DFT results

formula, space group, case, method, phonon frequency below which 50% of the heat is carried [1/cm], phonon frequency below which 90% of the heat is carried [1/cm]
Ga3K, I-4m2, evaluated at temperature T = 600 K, r2SCAN, 34, 82
BeK4As2, R-3m, evaluated at temperature T = 300 K, r²SCAN+rVV10, 36, 83
CdS, P63mc, at 300 K, r²SCAN+rVV10, 37, 74
CsInP2O7, P21/c, at 300 K, r2SCAN, 47, 328
normal spinel In2MgS4, -, evaluated at temperature T = 300 K, r2SCAN, 33, 93
SrMn2AsP, I4mm, at 300 K, r2SCAN, 60, 161
Mo2TeSe3, P-6m2, evaluated at temperature T = 600 K, r²SCAN+rVV10, 65, 120
PdGdKO3, C2/m, evaluated at temperature T = 300 K, r2SCAN, 51, 197
SnZrRu2, Fm-3m, evaluated at temperature T = 300 K, r2SCAN, 122, 190
CoK6Se4, P63mc, evaluated at temperature T = 300 K, r²SCAN+rVV10, 29, 86
TiEu2O5, Pnma, evaluated at temperature T = 600 K, r2SCAN, 50, 184
CuZn2AlSe4, I-42m, at 600 K, r2SCAN, 38, 77
ZrSrSi2O7, C2, evaluated at temperature T = 600 K, r2SCAN, 108, 468
CuY3SiS7, P63, evaluated at temperature T = 300 K, r2SCAN, 47, 115
tetragonal LaOF, P4/nmm, at 300 K, r2SCAN, 77, 304
CdEuB5O10, P21/c, evaluated at temperature T = 300 K, r2SCAN, 53, 226